Calculated properties

B2 RhIn, Na at the Rh position (NaRh), 1/16 substitution; DFT-r2SCAN; a 3.218 Å; ⟨d_NN⟩ (dopant site, 8-fold coordination) 2.841 Å; ΔV/V (per-atom volumes) 1.259 %
TlHfS₂Cl(010) slab [No. 11], 12.8 Å thick; DFT-PBEsol; ionization potential 5.62 eV
Sc₃Pt₂Sn₃ [No. 157], neutral Sc antisite on the Sn site (ScSn), 24-atom host supercell, chemical potentials taken from the elemental phases; PET-MAD-S 1.6 (machine-learned potential); E_form -0.35 eV
Ta₂CS₂, 2D sheet; DFT-r2SCAN; density of electronic states g(E) within roughly 0.4 eV on either side of the Fermi level 0.255 states/eV per atom
In₄GaTe₃Se₂(010) slab [No. 160], 6.3 Å thick; DFT-r2SCAN; work function 4.35 eV
ScGa2N3 [Cmc21], (010) surface, 8.6 Å film; r²SCAN+D3(BJ)-ATM+SOC; electron affinity (EA) 3.34 eV
NaLi₃O₄ [No. 12]; BLYP+D3 (remark: doubtful: it includes the strain energy of another functional's geometry); ΔH_f -1.73 eV/atom
BaIr₂BP [No. 107], Al at the B position (AlB), 1/5 substitution; DFT-PBEsol; density of electronic states g(E) within roughly 0.4 eV on either side of the Fermi level 0.286 states/eV per atom
Fe₃Co₂Pt₄Ni(110) slab [No. 25], 6.4 Å thick; HSE12s; calculated VBM–CBM gap 0.00 eV
SrTcO₃ [No. 12]; r²SCAN+D3(BJ)-ATM; cell volume per atom 14.9 Å3/atom
Pd₂AuZn [No. 123], neutral Pd antisite on the Zn site (PdZn), 32-atom host supercell, chemical potentials taken from the elemental phases; PET-MAD-S 1.6 (machine-learned potential); E_form 1.25 eV
Sc₃Pd₂(101) slab [No. 123], 12.8 Å thick; DFT-HSE06; work function 3.74 eV
Sc₃CoCu₂(101) slab [No. 123], 9.0 Å thick; MS-B86bl; magnetic moment 0.06 μB per atom
Y₂PtN₂ [No. 139], neutral interstitial Pt (Ptᵢ), 25-atom host supercell, chemical potentials taken from the elemental phases; DFT-r2SCAN; E_form 4.60 eV
Ca₂AgAuAs₂, (112̄0) surface slab, ~9 Å thick, outermost Ag replaced by Hg; DFT-r2SCAN; density of electronic states g(E) within roughly 0.2 eV on either side of the Fermi level 0.360 states/eV per atom
AgCuS₆ [No. 2], neutral Ag antisite on the Cu site (AgCu), 32 atoms/cell; rVV10; density of electronic states g(E) within roughly 0.4 eV on either side of the Fermi level 0.327 states/eV per atom
Ca₂SCl₂ [No. 166], 2D sheet, 2-layer slab; TASK; electron affinity (EA) 2.29 eV
RuAsP [P2/m], Sn substituting for As, 1 in 8; DFT-r2SCAN; a 5.339 Å; cell parameter along the b axis 2.963 Å; unit cell dimension c 6.086 Å; ⟨d_NN⟩ (dopant site, 4-fold coordination) 2.561 Å; ΔV/V (per-atom volumes) 1.989 %
LiScHf₂O₆ [No. 146], Co at the Li position (CoLi), 1/4 substitution; DFT-HSE06 (remark: doubtful: it includes the strain energy of another functional's geometry); substitution energy E_sub 2.69 eV
ScNbCo2 [P4/mmm], (110) surface, 8.6 Å film; MGGAC (remark: doubtful); work function 4.05 eV
V₃S₄(110) slab [No. 12], 9.2 Å thick; DFT-PBEsol (remark: not the ground state); surface formation energy 1.12 J/m^2
Zn₈BS₉ [No. 8], mid pair; DFT-r2SCAN; pairwise interaction energy ΔE_int (positive = repulsive) -0.280 eV
Cs₂TeI₄(101) slab [No. 139], 12.9 Å thick; DFT-PBEsol; ionization potential 4.95 eV
Ti₃Ag [No. 129], Au at the Ag position (AuAg), 1/8 substitution; DFT-r2SCAN; a 2.903 Å; unit cell dimension c 16.36 Å; ⟨d_NN⟩ (dopant site, 12-fold coordination) 2.906 Å; ΔV/V (per-atom volumes) -0.056 %
Ag4In [R-3m], (0001) surface, 11.7 Å film; DFT-HSE06; work function 4.12 eV
BaCaMg [No. 107], Zn at the Mg position (ZnMg), 1/9 substitution; DFT-r2SCAN; density of electronic states g(E) within roughly 0.4 eV on either side of the Fermi level 1.015 states/eV per atom
Zr2Rh3Si [R-3m], neutral Si-on-Rh antisite, 24-atom cell, from the pure elements; PET-MAD-S 1.6 (machine-learned potential); E_form 0.37 eV
GaAl₂P₃ [No. 186]; DFT-r2SCAN; a 3.854 Å; unit cell dimension c 19.04 Å
BaSi₂(010) slab [No. 12], 10.4 Å thick; DFT-HSE06; calculated VBM–CBM gap 0.00 eV [experiment: bulk BaSi2 (Pnma): band gap 1.3 eV]
PtAu3 [P-6m2]; EAM (force field); cell volume per atom 17.6 Å3/atom
V₈W [No. 139]; HSEsol; density of electronic states g(E) within roughly 0.2 eV on either side of the Fermi level 1.124 states/eV per atom
wurtzite HgTe [P63mc]; revTPSS; calculated VBM–CBM gap 0.00 eV [experiment: HgTe (zincblende, F-43m): band gap 0.0 eV (298 K, zero-gap, direct)]